Calculated properties

gaseous Hf(GeH3)(NMe2)3⁻, doublet, anion of: tris(dimethylamido)(germyl)hafnium
functional: ωB97X-D3(BJ)
remark: the ion is at best metastable
lowest Hirshfeld spin population on one dimethylamido ligand: 0.05
highest Hirshfeld spin population on one dimethylamido ligand: 0.10

a 6-atom Mn cluster on Rh(111), unreacted with the surface
functional: r2SCAN+rVV10
remark: this method missed its lab check; the program warned about an electronic state; the slab's magnetism may be an artefact
energy of the heaped or upright form less the flat-lying form: 1.58 eV

the reaction Al(C2H5)(CH3)* → Al(C2H5)* + CH3* on Al-terminated D023-ZrAl3(110)
functional: harmonic transition-state theory on RPBE//rev-vdW-DF2
log10 of the forward rate constant in s⁻¹ (200 °C): 12.3
log10 of the forward rate constant in s⁻¹ (300 °C): 12.2
log10 of the forward rate constant in s⁻¹ (400 °C): 12.2
log10 of the backward rate constant in s⁻¹ (300 °C, per site at unit coverages): 9.6

initially bare Si(100), with buckled dimers (p(2×2)), after adding 10.2 Cl per nm², one impact of a neutral 50 eV Ar atom, incident along the normal, aimed at a point 0.1 Å from the highest atom, which is Cl, on a line that passes 0.10 Å from Cl 1.0 Å above the top and 1.68 Å from Si at the top, slab at 0 K, at the moment of the greatest force on the projectile
functional: r2SCAN+rVV10 on r2SCAN geometries
remark: not checked against measurements; one trajectory, not a mean
potential energy (relative to the slab at rest and the projectile far away): 24.62 eV